DFT results

[CHGNet 0.3.0 (machine-learned potential)] Ba₂IrNiO₆ (space group Fm3̄m): bulk modulus = 128 GPa
[DFT-PBEsol] Pb4SnS2Se3 (space group R-3m) (remark: without LO-TO splitting): highest zone-center phonon frequency = 220 cm⁻¹
[MGGAC] Au5Al2 (space group C2/c), on the lattice of Cd5Al2: density of states within about 0.4 eV of the Fermi level = 0.332 states/eV per atom
[DFT-PBEsol] MgPd2O3 (space group C2/m), on the lattice of MgNi2O3: density of states within about 0.4 eV of the Fermi level = 0.671 states/eV per atom